We ran PBEsol on N at the Σ7 (321)[-111] symmetric tilt grain boundary in bcc W (area per solute atom of 0.94 nm²) (remark: the same calculation in r2SCAN missed its lab check) and found that its energy change on moving the solute from an interstitial site in bulk W to the most stable segregation site is -2.25 eV.